* (-111) surface of monoclinic HfO2, hydroxylated with 2.3 terminal and 2.3 bridging OH per nm², reaction O-H* + Si3H8 → O-SiH2(SiH3)* + SiH4 (first ligand exchange), 1.31 nm² cell: r2SCAN+rVV10 final length of the Si-O bond formed in the reaction 1.61 Å
* cubic cobalt disilicide (CoSi2) [Fm-3m], indium atom occupying a cobalt lattice site (InCo): r2SCAN meta-GGA QTAIM atomic charge q(In) -0.17 e, μ(In) 0 μ_B, V_rel 18.6 Å3, shortest In-Si interatomic distance 2.60 Å
* reaction Rh(C2H4)2(acac)* → Rh(CH3C(O)CHC(CH2)O)(C2H4)2* + H* on Rh(211) precovered with 1.7 acac per nm², 1.78 nm² cell, acac: acetylacetonate: optB88-vdW//rev-vdW-DF2 (remark: the same calculation in rev-vdW-DF2 missed its lab check on clean surfaces' barriers; it binds differently on the clean surface) TS energy shift, covered minus clean surface, gas-referenced 1.55 eV
* amorphous In-Ga-Zn oxide (In:Ga:Zn = 2:3:1), Ga atom (bonded to 4 O; to 5 O without the defect; 3.14 Å from the defect) at interstitial H (charge -1; as a hydroxyl; nearest metals In at 2.6 Å, Ga at 2.6 Å, In at 2.7 Å, Ga at 2.8 Å and In at 2.8 Å): LAK on r2SCAN geometries (remark: such values missed their lab check; a learned potential made the glass; metals trap two of the electrons, and in HSE06 such forms are almost never as stable as charge +1; includes a lasting rearrangement of the glass) C_Q (e²qQ/h) of ⁷¹Ga -15.7 MHz
* SiH3CH3 adsorbed on Ru/Si-terminated CsCl-type RuSi(110) precovered with 6.2 CO per nm², 0.97 nm² cell: rev-vdW-DF2 (remark: it may split as it lands) net QTAIM charge on the adsorbate 0.12 e, adsorption-induced work function change -0.49 eV, maximum harmonic vibrational wavenumber of the adsorbate 3048 1/cm
* hydroxylated wurtzite ZnO(0001) surface with 5.6 OH per nm² in bridge sites, surface Zn atom (bonded to 3 O, and to O of the adsorbate; 1.2 Å below the adsorbate-free surface's top heavy atom) beside the adsorbed product of the step O-SnCl3* + H2O → O-SnCl2(OH)* + HCl (earlier: SnCl4 binds at O-H and loses Cl as HCl), coverage 0.92 per nm²: r2SCAN on r2SCAN+rVV10 geometries (remark: the slab has an unscreened polarization field; the product may have lower forms) net Bader charge of the zinc atom in the ground state 1.29 e, Zn Bader charge (core-hole state, incl. hole charge) 1.88 e
* H-transfer step AlH(N(CH3)3)* → Al(N(CH3)3)* + H* on the Al-terminated NiAl(100) surface: harmonic transition-state theory on optB88-vdW//rev-vdW-DF2 (remark: the same calculation in rev-vdW-DF2 missed its lab check on barriers) log10 of the rate constant of the forward reaction in s⁻¹ at 200 °C 10.4, log10 of the rate constant of the forward reaction in s⁻¹ at 300 °C 10.9, log10 of the rate constant of the forward reaction in s⁻¹ at 400 °C 11.3, 300 °C reverse rate constant per site at unit coverages, log10(k/s⁻¹) 7.1
* the gas-phase dissociation TiF4(AsH3) → TiF3(AsH3) + F: CCSD(T)//ωB97X-D3(BJ) (remark: not checked against measurements; some of this molecule's thresholds have a large triples correction) bond dissociation energy (BDE) at 0 K 5.60 eV
* NH2NH on Ir(100): rev-vdW-DF2 (remark: this method missed its lab check) E_f (vs. NH3(g), H2(g)) 0.19 eV
* Ag [Fm-3m], La on Ag's site at the coherent twin boundary on (111), relative to its site in the bulk: PBEsol on rescaled r2SCAN geometries (VASP) (remark: not checked against measurements) relative energy of the site with local hexagonal stacking at a distance of 0.0 Å from the middle of the fault -0.020 eV, site energy at 2.4 Å from the fault center (cubic stacking) -0.030 eV
* (0001)-oriented beta-Si3N4 with surface concentrations of 6.0 NH2/nm2 and 6.0 NH/nm2, reaction N-Ti(NH2)2(NMe2)* + NH3 → N-Ti(NH2)3* + HNMe2 (co-reactant's ligand exchange; following N-H* + Ti(NMe2)4 → N-Ti(NMe2)3* + HNMe2 and then N-Ti(NMe2)3* + NH3 → N-Ti(NH2)(NMe2)2* + HNMe2 and then N-Ti(NH2)(NMe2)2* + NH3 → N-Ti(NH2)2(NMe2)* + HNMe2; the grafted Ti is bonded to one NH of the surface), 1.50 nm² cell: transition-state theory on rev-vdW-DF2//r2SCAN+rVV10 (remark: r2SCAN+rVV10 missed its lab check on barriers) log10 k for the surface reaction of the adsorbed reactant (k in s⁻¹, 300 °C) 5.7, log10 k for the surface reaction of the adsorbed reactant (k in s⁻¹, 400 °C) 6.8
* wurtzite aluminum nitride [P63mc], vacancy-beryllium pair (VN–BeAl), charge 0: r2SCAN meta-GGA (remark: the vacancy's electrons may be shared out unevenly) N Bader charge averaged over 2 atoms located 3.3 Å from the center of the defect -2.40 e, Al Bader charge averaged over 2 atoms located 3.5 Å from the center of the defect 2.40 e, Al Bader charge averaged over 2 atoms located 3.7 Å from the center of the defect 2.40 e, N Bader charge averaged over 2 atoms located 3.8 Å from the center of the defect -2.40 e
* 4-layer GaSe slab in the AbbA/BccB/CbbC/BccB stacking order, sites lettered from the bottom, anions in capitals: r2SCAN+rVV10 (remark: not checked against measurements) energy of the top of the valence band measured from the vacuum level on the upper side, at 0.07 of the distance from Γ to K -5.505 eV, layer-projected weight of the valence band maximum (VBM) on layer 1 from the bottom 14 %, layer-projected weight of the valence band maximum (VBM) on layer 2 from the bottom 36 %, layer-projected weight of the valence band maximum (VBM) on layer 3 from the bottom 36 %, layer-projected weight of the valence band maximum (VBM) on layer 4 from the bottom 14 %, conduction band edge at Γ with respect to the vacuum level above the slab -3.785 eV
* Ta2AlC [P63/mmc], Si migration by the vacancy mechanism, on Al's site, paired with a vacancy of Al: r2SCAN meta-GGA QTAIM charge of Si in the ground-state configuration -1.20 e, local magnetic moment on Si in the most stable configuration 0 μ_B, defect-induced volume change upon relaxation, lowest-energy state -4.7 Å3, shortest Si-Ta distance in the lowest-energy state 2.73 Å, shortest Si-Al distance in the lowest-energy state 3.00 Å
* (101)-oriented alpha-cristobalite SiO2 with a silanol number of 4.9 OH/nm2 (all single silanols), reaction O-SiMe2(OMe)* + H2O → O-SiMe2(OH)* + MeOH (co-reactant's ligand exchange; following O-H* + SiMe2(OMe)2 → O-SiMe2(OMe)* + MeOH; the grafted Si is bonded to one O of the surface), 1.63 nm² cell: r2SCAN+rVV10 (remark: not checked against measurements) initial-state adsorption energy ΔE_ads (negative if energetically favourable) -0.80 eV, energy of reaction ΔEr (reactants and products both separated) -0.02 eV, reaction energy from isolated reactants to adsorbed products (before desorption) -0.88 eV, gaseous product desorption energy 0.85 eV
* N-doped SiGe (F-43m, 2.2×10²⁰ cm⁻³, 0.926% of Ge sites substituted), ordered alloy, periodic array of neutral dopants, at the undoped r2SCAN lattice, site symmetry 3m, no spin-orbit coupling: LAK on r2SCAN geometries (remark: not checked against measurements) change in energy with doping of the lowest level split from the top of the valence band, for majority spin -0.026 eV, spectral weight of the lowest majority-spin VBM-derived level 64 %, ΔE_VBM (doped − undoped, 2nd-lowest sublevel, maj. spin) 0.040 eV, majority-spin spectral weight carried by the second-lowest level arising from the splitting of the valence band maximum (VBM) 31 %